Computed values

1. [Y(SO4)(OH)(H2O)6] in water, dodecahedral, singlet, ligand bound by 1 sulfuryl O; ligand, in any protonation state: sulfate: B3LYP-D4/C-PCM with no outer waters Y–O(sulphuryl) bond length 2.343 Å, yttrium–hydroxide bond length 2.178 Å, shortest Y–OH2 bond length 2.425 Å, longest Y–O(H2O) bond 2.522 Å